PBE0-D3(BJ)//ωB97X-D3(BJ) gives the gas-phase dissociative electron attachment e⁻ + CoCl(CO)3 → CoCl(CO)2⁻ + CO (remark: not checked against measurements; a ground state's spin is unsure) a thermochemical onset at 0 K of -0.78 eV.
B2GP-PLYP-D3(BJ)//ωB97X-D3(BJ) gives the gas-phase ion-pair formation e⁻ + GaCl(NMe2)2 → GaCl(NMe2)⁻ + NMe2⁺ + e⁻ (remark: not checked against measurements; a ground state's spin is unsure; the ion is taken intact, though it has a lower isomer) a thermochemical onset at 0 K of 9.67 eV.
B2GP-PLYP-D3(BJ)//ωB97X-D3(BJ) gives the dissociation of an isolated GeOCl molecule into GeO and Cl⁻ upon capture of a free electron (remark: not checked against measurements) a thermochemical onset at 0 K of -2.40 eV.
PBE0-D3(BJ)//ωB97X-D3(BJ) gives the gas-phase dissociative electron attachment e⁻ + W(iPr)Cl5 → W(iPr)Cl4⁻ + Cl (remark: not checked against measurements) a thermochemical onset at 0 K of -0.86 eV.
B2GP-PLYP-D3(BJ)//ωB97X-D3(BJ) gives the gas-phase ion-pair formation e⁻ + EtNH2 → CH3CHNH2⁺ + H⁻ + e⁻ (parent molecule: ethylamine) (remark: not checked against measurements) a thermochemical onset at 0 K of 8.92 eV.
B2GP-PLYP-D3(BJ)//ωB97X-D3(BJ) gives the dissociation of an isolated CHBrI molecule into CHI and Br⁻ upon capture of a free electron (remark: not checked against measurements; a ground state's spin is unsure) a thermochemical onset at 0 K of -0.13 eV.
B2GP-PLYP-D3(BJ)//ωB97X-D3(BJ) predicts that dissociative electron ionisation of an isolated (CF3)2C=CH2 molecule into (CF3)2CCH⁺, atomic hydrogen and 2 outgoing electrons (parent molecule: hexafluoroisobutene) (remark: this method's mean absolute error is over its lab check's limit) has a thermochemical onset at 0 K of 14.53 eV.
PBE0-D3(BJ)//ωB97X-D3(BJ) predicts that the gas-phase dissociative ionization e⁻ + GeH2(NMe2) → GeH(NMe2)⁺ + H + 2 e⁻ (remark: not checked against measurements) has a thermochemical onset at 0 K of 9.93 eV.
r²SCAN-D4//ωB97X-D3(BJ) predicts that the gas-phase dissociative electron attachment e⁻ + Si(allyl)F3 → SiF3⁻ + allyl (remark: not checked against measurements) has a thermochemical onset at 0 K of 1.06 eV.
PBE0-D3(BJ)//ωB97X-D3(BJ) predicts that the gas-phase dissociative ionization e⁻ + TaMeCl2 → TaCl2⁺ + CH3 + 2 e⁻ (remark: not checked against measurements; a ground state's spin is unsure) has a thermochemical onset at 0 K of 10.76 eV.
ωB97M-V//ωB97X-D3(BJ) gives the gas-phase dissociative ionization e⁻ + SiH3(NSi2H6) → SiH3⁺ + NSi2H6 + 2 e⁻ (remark: not checked against measurements) a thermochemical onset at 0 K of 12.65 eV.
CCSD(T)//ωB97X-D3(BJ) predicts that the gas-phase ion-pair dissociation e⁻ + NbOBr3 → NbOBr2⁺ + Br⁻ + e⁻ (remark: not checked against measurements; some of this molecule's thresholds have a large triples correction) has a thermochemical onset at 0 K of 9.00 eV.
ωB97M-V//ωB97X-D3(BJ) predicts that the gas-phase dissociative ionization e⁻ + 1-C4H8 → CH3CHCHCH2 + H⁺ + 2 e⁻ (parent molecule: 1-butene) has a thermochemical onset at 0 K of 16.99 eV.
B2GP-PLYP-D3(BJ)//ωB97X-D3(BJ) predicts that the gas-phase dissociative ionization e⁻ + SiHF2Cl → SiHF2 + Cl⁺ + 2 e⁻ (remark: not checked against measurements) has a thermochemical onset at 0 K of 17.81 eV.
ωB97M-V//ωB97X-D3(BJ) predicts that the gas-phase dissociative electron attachment e⁻ + HfF2(NMe2) → HfF2 + NMe2⁻ (remark: not checked against measurements; the spin-orbit correction may lower a closed shell slightly too much) has a thermochemical onset at 0 K of 3.33 eV.
B2GP-PLYP-D3(BJ)//ωB97X-D3(BJ) predicts that the gas-phase dissociative electron attachment e⁻ + BMe2(OtBu) → BMe(OtBu)⁻ + CH3 (remark: not checked against measurements) has a thermochemical onset at 0 K of 4.14 eV.
B2GP-PLYP-D3(BJ)//ωB97X-D3(BJ) predicts that the ionizing electron–Ni(CO)3(PH3) collision in the gas phase that yields the Ni(CO)3 cation, a neutral PH3 fragment and 2 free electrons (remark: not checked against measurements; the double hybrid and the other functionals disagree) has a thermochemical onset at 0 K of 11.04 eV.
CCSD(T)//ωB97X-D3(BJ) gives fragmentation of the vapor-phase SiH2(py) complex on electron capture into a SiH2⁻ ion and a pyridine molecule (py: pyridine) (remark: not checked against measurements) a thermochemical onset at 0 K of 0.21 eV.
ωB97M-V//ωB97X-D3(BJ) gives the gas-phase dissociative ionization e⁻ + AsHMe → AsH⁺ + CH3 + 2 e⁻ (remark: not checked against measurements) a thermochemical onset at 0 K of 11.95 eV.
r²SCAN-D4//ωB97X-D3(BJ) predicts that the gas-phase dissociative ionization e⁻ + GeMe3(Me-amd) → GeMe2(Me-amd) + CH3⁺ + 2 e⁻ (Me-amd: N,N'-dimethylacetamidinato) (remark: not checked against measurements) has a thermochemical onset at 0 K of 13.25 eV.
PBE0-D3(BJ)//ωB97X-D3(BJ) gives the dissociation of an isolated AsFBr2 molecule into AsFBr and Br⁻ upon capture of a free electron (remark: not checked against measurements) a thermochemical onset at 0 K of -0.54 eV.
PBE0-D3(BJ)//ωB97X-D3(BJ) predicts that the gas-phase ion-pair dissociation e⁻ + GaHCl2 → GaCl2⁺ + H⁻ + e⁻ (remark: not checked against measurements) has a thermochemical onset at 0 K of 10.73 eV.
CCSD(T)//ωB97X-D3(BJ) gives the gas-phase dissociative ionization e⁻ + Hmmp → mmp + H⁺ + 2 e⁻ (parent molecule: 1-methoxy-2-methyl-2-propanol, mmp: 1-methoxy-2-methyl-2-propoxyl radical) a thermochemical onset at 0 K of 18.17 eV.
PBE0-D3(BJ)//ωB97X-D3(BJ) predicts that gas-phase negative ion formation via e⁻ + SiF2I2 → SiFI2⁻ + F (remark: not checked against measurements) has a thermochemical onset at 0 K of 3.18 eV.
PBE0-D3(BJ)//ωB97X-D3(BJ) predicts that the gas-phase ion-pair formation e⁻ + SiF(NMe2)3 → SiF(NMe2)2⁺ + NMe2⁻ + e⁻ (remark: not checked against measurements) has a thermochemical onset at 0 K of 9.65 eV.
ωB97M-V//ωB97X-D3(BJ) predicts that the gas-phase dissociative ionization e⁻ + GaMe(AsH3) → GaMe⁺ + AsH3 + 2 e⁻ (remark: not checked against measurements) has a thermochemical onset at 0 K of 7.89 eV.
B2GP-PLYP-D3(BJ)//ωB97X-D3(BJ) gives the gas-phase electron-impact dissociative ionization e + CH2FCF2 → C2HF3⁺ + H + 2e (parent molecule: 1,1,2-trifluoroethyl radical) (remark: not checked against measurements) a thermochemical onset at 0 K of 11.74 eV.
r²SCAN-D4//ωB97X-D3(BJ) gives the gas-phase dissociative electron attachment e⁻ + SiH2(NHtBu)2 → SiH(NHtBu)2⁻ + H (remark: not checked against measurements) a thermochemical onset at 0 K of 2.89 eV.
B2GP-PLYP-D3(BJ)//ωB97X-D3(BJ) predicts that dissociative electron capture by W(NH2)2 in the gas phase giving W(NH2) + NH2⁻ (remark: not checked against measurements; a ground state's spin is unsure) has a thermochemical onset at 0 K of 3.32 eV.
CCSD(T)//ωB97X-D3(BJ) predicts that dissociative ionization of gaseous RhOI into RhI + O⁺ + 2 e⁻ by electron impact (remark: not checked against measurements; a large triples correction) has a thermochemical onset at 0 K of 17.36 eV.
B2GP-PLYP-D3(BJ)//ωB97X-D3(BJ) gives dissociative electron capture by CF3CF2CH3 in the gas phase giving C2F5 + CH3⁻ (parent molecule: 1,1,1,2,2-pentafluoropropane) (remark: not checked against measurements) a thermochemical onset at 0 K of 4.19 eV.
ωB97M-V//ωB97X-D3(BJ) predicts that electron-attachment-induced CH3 loss from gas-phase NiPr giving CH3CHN⁻ (parent molecule: isopropylnitrene) (remark: not checked against measurements) has a thermochemical onset at 0 K of 0.29 eV.